Simulation summary

DFT (PBEsol) predicts that diffusion of the pair of substitutional Si and a vacancy on Ta sites along the (11-22) twin boundary in WC-type TaN (remark: not checked against measurements; not relaxed in its magnetic state) has a migration barrier along the easiest direction, referenced to bulk of -1.01 eV and a migration barrier in the easiest direction minus the bulk's, plus the segregation energy of -4.22 eV.